DFT results

Formula, Symmetry, Functional, Remark, Offset of the lowest direct gap above the band gap computed with DD-r²SCANH [eV]
spinel zinc gallate, "Fd3̄m, cubic", DD-r²SCANH with spin-orbit coupling, -, 0.18
CuBTeSe, "Cc, monoclinic", DD-r²SCANH with spin-orbit coupling, -, 0.00
Bi₆TeO₁₂, "R3̄, rhombohedral", DD-r²SCANH with spin-orbit coupling, -, 0.28
BaAg2SiS4, I222, DD-r²SCANH with spin-orbit coupling, -, 0.27
Ag₂CdSiSe₃S, "Cm, monoclinic", DD-r²SCANH with spin-orbit coupling, -, 0.10
Ta3NbV4O20, Pm, DD-r²SCANH with spin-orbit coupling, -, 0.03
MgCd₂Se₂S, "Cmc2₁, orthorhombic", DD-r²SCANH with spin-orbit coupling, -, 0.00
calcium monophosphide (CaP), "P6̄2m, hexagonal", DD-r²SCANH, -, 0.76
Dy2O2S, P-3m1, DD-r²SCANH, 4f levels left out, 0.27
AgHg2GaS4, I-42m, DD-r²SCANH with spin-orbit coupling, -, 0.01
Sr2CaUO6, P21/c, DD-r²SCANH with spin-orbit coupling, -, 0.02
MgZnSe₂, "Pmn2₁, orthorhombic", DD-r²SCANH with spin-orbit coupling, -, 0.00
pyrochlore lutetium stannate, -, DD-r²SCANH with spin-orbit coupling, -, 0.00
Ga₂AlN₃, "Cmc2₁, orthorhombic", DD-r²SCANH with spin-orbit coupling, -, 0.00
magnesium polonide (MgPo), "F4̄3m, cubic", DD-r²SCANH with spin-orbit coupling, -, 0.00
Mg₂ZnS₃, "Cmc2₁, orthorhombic", DD-r²SCANH with spin-orbit coupling, -, 0.00